Simulation summary

With DFT (PBEsol), we obtain for the (110) surface plane of Ir3PtGa4 (P4/mmm) (film 4.1 angstroms in thickness) a surface energy per unit area of 1.87 J/m². Calculations on the P_O defect (site 2 of 4) in CaYO4 (Cm) (25% P doping) with r2SCAN+SOC yield a mean density of states in a window of roughly ±0.4 eV centred on EF of 0.255 states/eV per atom. Calculations on the Ir_Ru defect (next to 1 Ag, 7 Al, 2 Co and 4 Ru) in Ru3CoAgAl5 (Cm) (substitution level 1/9) with r2SCAN+rVV10 (remark: doubtful: it includes the strain energy of another functional's geometry) yield a substitution energy E_sub of -0.32 eV. Calculations on Y2Au2Bi (P4/mbm) with r2SCAN+D3(BJ) yield a heat of formation of -0.91 eV per atom.